Simulation summary

| Compound | Space group | Theory | Remark | Mixing enthalpy with respect to P63/mcm InB<sub>2</sub>N<sub>3</sub> and P63/mcm InGa<sub>2</sub>N<sub>3</sub> [meV per atom] |
|---|---|---|---|---|
| hexagonal InGaBN<sub>3</sub> | P6<sub>3</sub>/m, #176 | rev-vdW-DF2 | doubtful: the cell and its end members may not have kept one structure | -7.140 |